Simulation summary

formula, symmetry, case, functional, density [g/cm³], mean nearest-neighbour distance [Å], lattice constant a [Å], length of lattice vector c [Å]
Hg4S3Te, I-42m, I-42m order, DFT (PBEsol), 7.724, 2.584, 6.049, 24.12